First-principles data

r²SCAN, of the electrons alone, at long wavelengths run on NaInO2 [R-3m] finished: refr. index = 1.891, birefringence = 0.216
r²SCAN, of the electrons alone, at long wavelengths run on CsKNb2O6 [R3m] finished: refr. index = 2.141, birefringence = 0.156